Computed values

formula	symmetry	functional	remark	result
tetragonal Pt$_3$HgIn$_2$	P4/mmm	r2SCAN meta-GGA	doubtful: the cell is unstable against strain in DFT	single-crystal elastic constant C11 123.2 GPa; single-crystal elastic constant C12 188.7 GPa; single-crystal elastic constant C13 151.9 GPa; single-crystal elastic constant C33 169.5 GPa; single-crystal elastic constant C44 35.99 GPa
cubic VCu$_3$	Pm-3m	GGA-PBEsol	-	single-crystal elastic constant C11 190.0 GPa; single-crystal elastic constant C12 136.9 GPa; single-crystal elastic constant C44 79.09 GPa; VRH Poisson's ratio 0.351; polycrystalline longitudinal elastic wave velocity v$_l$ 5.228 km/s; isotropic aggregate V$_S$ 2.504 km/s